With PBEsol, we obtain for polar orthorhombic (Pca21) ZrO2 with Zn on 6.25% of the cation sites and compensating vacancies on 3.12% of the O sites (zero stress, one Zr30Zn2O62 SQS supercell, coherent switching path through the t-phase) (remark: not checked against measurements) an energy barrier to polarisation reversal, ΔEb of 14.0 meV per formula unit, a reaction energy of polarization switching, E_final − E_initial, without dopant rearrangement of 1.1 meV per formula unit and a Ps = ΔP/2 along the c axis of 45.2 μC/cm².
With LDA, we obtain for wurtzite-structure GaN with 41.7% of its cation sites occupied by In (zero stress, one Ga28In20N48 SQS supercell, coherent switching path through the planar layered-hexagonal structure) (remark: not checked against measurements) an energy barrier to polarisation reversal, ΔEb of 402.5 meV per formula unit, a reaction energy of polarization switching, E_final − E_initial, without dopant rearrangement of -0.4 meV per formula unit and a Ps = ΔP/2 along the c axis of 124.4 μC/cm².
Calculations on wurtzite AlN with Ca on 25% of the cation sites and Si on 25% of the cation sites (stress-free, one quasi-random Al24Ca12Si12N48 cell, lowest unconstrained path found for polarization reversal in 48 formula units) with LDA (remark: not checked against measurements; the path passes a structure below both polar states) yield an energy barrier to polarisation reversal, ΔEb of 28.0 meV per formula unit.
With PBEsol, we obtain for Gd–Sc co-doped polar o-phase Hf0.5Zr0.5O2 (Pca2_1) with Gd on 3.12% and Sc on 3.12% of cation sites, compensated by vacancies on 1.56% of O sites (no applied stress, Hf15Zr15GdScO63 quasirandom supercell (one configuration), homogeneous reversal via polar-spacer layer interchange) (remark: not checked against measurements; the band's highest image may be no saddle; another path to the same state is lower) an energy barrier to polarisation reversal, ΔEb of 96.6 meV per formula unit.
Calculations on Al–Ce co-doped polar o-phase HfO2 (Pca2_1) with Al on 12.5% and Ce on 6.25% of cation sites, compensated by vacancies on 3.12% of O sites (no applied stress, Hf26Al4Ce2O62 quasirandom supercell (one configuration), homogeneous reversal via polar-spacer layer interchange) with r2SCAN+rVV10 (remark: not checked against measurements) yield an energy barrier to polarisation reversal, ΔEb of 28.8 meV per formula unit, a reaction energy of polarization switching, E_final − E_initial, without dopant rearrangement of 12.6 meV per formula unit and a Ps = ΔP/2 along the c axis of 38.1 μC/cm².
With LDA, we obtain for wurtzite-structure GaN with 16.7% of its cation sites occupied by B (film orientation (0001), biaxial strain -3%, one Ga40B8N48 SQS, switching path: uniform, via layered hexagonal) (remark: not checked against measurements) an energy barrier to polarisation reversal, ΔEb of 491.8 meV per formula unit and a reaction energy of polarization switching, E_final − E_initial, without dopant rearrangement of 4.6 meV per formula unit.
Calculations on wurtzite GaN with La on 8.33% of the cation sites ((0001) film at -1% biaxial strain, one quasi-random Ga44La4N48 cell, uniform polarization reversal through the layered hexagonal structure) with HSE06 on r2SCAN+rVV10 geometries (remark: not checked against measurements) yield an energy barrier to polarisation reversal, ΔEb of 523.3 meV per formula unit.
Calculations on the polar Pca2₁ phase of ZrO2 with 6.25 cat.% Ga and 6.25 cat.% Nb (fully relaxed, one Zr28Ga2Nb2O64 SQS, lowest unconstrained polarization switching pathway found for 32 f.u.) with r2SCAN+rVV10 (remark: not checked against measurements) yield an energy barrier to polarisation reversal, ΔEb of 15.9 meV per formula unit.